First-principles data

Within PBEsol with a finer k-mesh on r2SCAN+rVV10 geometries, a wurtzite-phase AlN (0001) layer between two grounded O-terminated RuO2 (101) contacts (8 cation planes thick, rutile RuO2 strained to fit the film, single domain, polarized from bottom to top, with one N moved from the film's outermost layer into the electrode at the top interface, one per 50 Å², neutral cell) (remark: not checked against measurements; an electrode reconstructed) is found to have an energy to remove that N from the film and insert it into the electrode of 5.99 eV.